Sn4NbHf [#140] by r2SCAN meta-GGA => density of states at the Fermi energy 0.59 per eV per atom
BaAu6Al [R-3m] by r2SCAN meta-GGA => density of states at the Fermi energy 0.22 per eV per atom
Ga4RhCo3 [#47] by r2SCAN meta-GGA => density of states at the Fermi energy 0.30 per eV per atom
MnPt9Cu2 [P4/mmm] by r2SCAN meta-GGA => density of states at the Fermi energy 0.82 per eV per atom
RhAgBa2O6 [#87] by r2SCAN meta-GGA => density of states at the Fermi energy 0.20 per eV per atom
W6VTa5 [#71] by r2SCAN meta-GGA => density of states at the Fermi energy 0.78 per eV per atom
ScPt6Zn5 [Cmmm] by r2SCAN meta-GGA => density of states at the Fermi energy 0.25 per eV per atom
CuCo5Sc6 [#71] by r2SCAN meta-GGA => density of states at the Fermi energy 0.40 per eV per atom